DD-r2SCAN run on beta-Ga2O3 [C2/m], vacancy of O, on the O site with 3 Ga neighbours at a mean 1.91 Å, net spin 0 μB at charge +2 and 1 μB at charge +1, in a metastable form at charge +2 (remark: one charge is never the lowest (negative U); from an extrapolated curve; such values missed their lab check) finished: lattice relaxation energy in charge state +1, starting from the relaxed structure of charge state +2 = 2.21 eV
r2SCAN ΔSCF on r2SCAN+rVV10 geometries run on clean Si(100)-p(2×2) surface with asymmetric dimers, surface Si atom (bonded to 3 Si, and to Hf of the adsorbate; 0.1 Å below the adsorbate-free surface's top heavy atom; one of 2 alike) beside intact adsorbed HfCl4, coverage 0.85 per nm² (remark: its lab check passed, but had no case like this; at best metastable, as a reacted form is lower) finished: Si 2p3/2 XPS binding energy referred to the vacuum level of the surface before adsorption and calibrated to a single measured peak = 103.82 eV, Si 2p3/2 chemical shift referenced to the substrate's own Si 2p3/2 line = -0.42 eV, initial-state Si 2p3/2 chemical shift referenced to the substrate signal = -0.39 eV, Si 2p3/2 XPS shift due to final-state effects, measured from the substrate's own peak = -0.03 eV
r2SCAN-D4/SMD//B3LYP-D4 with 12 explicit outer waters run on acid dissociation C6H8N3O2⁻ ⇌ C6H7N3O2²⁻ + H⁺ in aqueous solution, ligand, in any protonation state: L-histidinate (remark: the method's mean absolute error on like measurements is 2.0 log units) finished: pKa (25 °C) = 12.9
r2SCAN ΔSCF on r2SCAN+rVV10 geometries run on hydroxylated monoclinic HfO2(-111) surface (2.3 terminal OH/nm², 2.3 bridging OH/nm²), C atom (bonded to 2 C and S) of intact adsorbed PhSH, coverage 0.76 per nm² (remark: its lab check passed, but had no case like this) finished: C 1s XPS binding energy referred to the vacuum level of the surface before adsorption and calibrated to a single measured peak = 290.39 eV
vdW-DF2 run on TiF4 adsorbed on bare Ru(0001), coverage 0.99 per nm², intact (remark: the same calculation in r2SCAN+rVV10 missed its lab check) finished: adsorption energy E_ads (negative = exothermic) = -0.59 eV
HSE06 on r2SCAN+rVV10 geometries run on zinc blende Ga0.75Sc0.25N with La on 2.08% of the cation sites, stress-free, one quasi-random Ga35Sc12LaN48 cell (remark: not checked against measurements) finished: energy relative to the wurtzite phase = 64.1 meV per formula unit
optB88-vdW//rev-vdW-DF2 run on decomposition of chemisorbed or physisorbed TiCl4 to surface-bound TiCl3 and Cl on N/Ti-terminated TiN(100) (remark: the same calculation in rev-vdW-DF2 missed its lab check) finished: energy barrier for the surface reaction from the adsorbed initial state = 1.20 eV, ETS − E(gas-phase reactant) = -2.80 eV
RPBE on rescaled rev-vdW-DF2 geometries run on I in place of one Si atom 4.6 Å below the Si-terminated NiSi2(111) surface (remark: the same calculation in rev-vdW-DF2 missed its lab check on pure metals) finished: substitution energy of I for Si (I referenced to gas-phase HI minus ½ H2, Si to solid Si) = 4.36 eV
PBE0-D3(BJ)/SMD//B3LYP-D4 run on the aqueous oxidation of the Si-H bond of Si(OSiH3)2(SiH3)-H (a cluster model of silicon's native oxide) by peracetic acid, 3 further explicit waters, etchant at 1 mol/L, multistep oxidation (remark: this method missed its lab check; the change with temperature is unreliable) finished: lg(k/s⁻¹) per bond from Eyring theory at 80 °C and c(etchant) = 1 mol/L = -1.7
LAK on r2SCAN geometries run on amorphous phase of In-Ga-Zn-O with 2:1:2 cation stoichiometry, O atom (bonded to 1 In, 1 Ga and 1 Zn; 2.77 Å from the defect) at interstitial H (charge -1; as a hydroxyl; nearest metals Zn at 2.3 Å, In at 2.5 Å, Zn at 2.5 Å, In at 2.6 Å and Ga at 2.7 Å) (remark: such values missed their lab check; a learned potential made the glass; it may ionize in a larger cell; metals trap two of the electrons, and in HSE06 such forms are almost never as stable as charge +1; includes a lasting rearrangement of the glass) finished: C_Q(¹⁷O) = 5.04 MHz
LC-ωPBE-D3(BJ)/SMD//B3LYP-D4 with no outer waters run on the aqueous equilibrium [RuO(HO2)(O2)(OH)(H2O)] + H2O2 ⇌ [RuO(HO2)2(O2)(H2O)] + H2O, ligand, in any protonation state: peroxide (remark: not checked against measurements, and ωB97M-V/SMD's mean absolute error on binding constants is 8.1 log units; a ligand is largely a radical, so the oxidation state is only formal) finished: base-10 logarithm of the equilibrium constant at 25 °C = 0.6
r2SCAN + Boltzmann transport with a constant relaxation time run on Hf2Ni3Si4 [Cmce], r2SCAN structure, axes a < c < b (remark: this method missed its lab check on Hall coefficients for a constant mean free path; a component's sign depends on the scattering that is assumed; so anisotropic that a polycrystal's value can lie far from the mean) finished: normal Hall coefficient at 295 K (low field along a, negative for n-type conduction) = 14.5 ×10⁻¹⁰ m³/C, low-field ordinary Hall constant at 295 K for a field applied along the b direction (positive if hole-like) = 2.87 ×10⁻¹⁰ m³/C, low-field ordinary Hall coeff. (295 K, B ∥ c, n-type negative) = 1.56 ×10⁻¹⁰ m³/C, orientationally averaged weak-field ordinary Hall coefficient at 295 K = 6.30 ×10⁻¹⁰ m³/C
LAK on r2SCAN geometries run on amorphous In-Zn oxide (In:Zn = 2:1), O atom (bonded to 4 In at 2.09 to 2.31 Å), defect-free, quenched sample 1 (remark: such values missed their lab check; a learned potential made the glass; the sign means little, as η is near 1) finished: C_Q(¹⁷O) = 2.77 MHz
r2SCAN + dilute-defect thermodynamics run on niobium trialuminide (Al3Nb) [I4/mmm], 0.2 at.% excess Nb, D022 structure (remark: this method missed its lab check on diffusion in compounds; uses lower magnetic states in which it wasn't relaxed) finished: effective activation energy for diffusion along c via the Nb antisite-vacancy pair at 300 °C (formation + migration) = 2.94 eV
HSE06 + Boltzmann transport with a constant mean free path run on WC-type molybdenum phosphide, r2SCAN structure (remark: not checked against measurements) finished: three-axis average of the transverse orbital MR at a field-mean free path product of 100 T nm = 0.18 %, three-axis average of the transverse orbital MR at a field-mean free path product of 1000 T nm = 7.6 %, orbital contribution to the longitudinal magnetoresistance at Bλ = 100 T nm, averaged over x, y and z = 0.050 %, orbital contribution to the longitudinal magnetoresistance at Bλ = 1000 T nm, averaged over x, y and z = 3.0 %
HSE06 on r2SCAN geometries run on amorphous phase of In-Ga-Zn-O with 1:2:1 cation stoichiometry, In atom (bonded to 6 O; 3.52 Å from the defect) at an O vacancy holding one H (charge -1; as H on metal; the missing O was bonded to 1 In, 1 Ga and 1 Zn; nearest metals In at 2.0 Å, Zn at 2.1 Å, Ga at 2.6 Å, Ga at 3.2 Å and Zn at 3.5 Å) (remark: such values missed their lab check, which had only other elements; a learned potential made the glass; metals trap two of the electrons, and in HSE06 such forms are almost never as stable as charge +1; includes a lasting rearrangement of the glass; the sign means little, as η is near 1) finished: C_Q(¹¹⁵In) = -148 MHz